Formula & Symmetry & Method & Result \\
\hline
PdAu5Sn8 & I-4 & DFT-r2SCAN & ħω_p 5.05 eV; v_F,rms 7.75 ×10⁵ m/s; ρ·λ 15.9 ×10⁻¹⁶ Ω m²; ħω_p,min 4.86 eV; maximum plasma frequency 5.41 eV; ρ × λ (best axis) 14.3 ×10⁻¹⁶ Ω m² \\
KVMo2O8 & C2/c & r2SCAN+U shifted to the HSE06 gap & calculated energy difference ΔE (absorption onset minus band gap) 0.07 eV; photon energy at which the direct absorption coefficient reaches 10 μm⁻¹ 2.82 eV; direct contribution to the absorption coefficient at 589 nm 0.00 per μm; theoretical maximum power conversion efficiency of a 0.5 μm thick solar cell from direct absorption 7.1 % \\
Zn6Ga12Al & R-3 & DFT-r2SCAN & formation enthalpy 0.08 eV per atom \\
Y3IrAg2 & Cmmm & DFT-r2SCAN & number of electrons in occupied 4d states per Y atom 2.1; occupied Y 4d band center relative to the Fermi level -2.27 eV; number of electrons in occupied 5d states per Ir atom 8.1; occupied Ir 5d band center relative to the Fermi level -2.59 eV; number of electrons in occupied 4d states per Ag atom 9.7; occupied Ag 4d band center relative to the Fermi level -5.30 eV \\